DFT results

Within r2SCAN meta-GGA, ScMgPd2Al4 (space group Amm2, orthorhombic) is found to have an average volume of scandium atoms by Bader partitioning of 11.8 Å³, an average volume of magnesium atoms by Bader partitioning of 6.4 Å³, an average volume of palladium atoms by Bader partitioning of 32.9 Å³ and an average volume of aluminum atoms by Bader partitioning of 13.4 Å³.
Within r2SCAN meta-GGA, sodium triborate (NaB3O5) (space group Pna21, orthorhombic) is found to have an E(VB) − E(VB−1) of 0.00 eV.
AgMnV2O7 (space group C2, monoclinic) was studied in HSE06 hybrid DFT, where its largest magnitude of the magnetisation integrated over one Mn-centred atomic sphere equals 3.34 Bohr magnetons.
Within r2SCAN meta-GGA, La3CuAg2 (space group Cmmm, orthorhombic) is found to have a reflection dip wavelength λ_dip of 570 nm and a R at the reflectance dip of 50 %.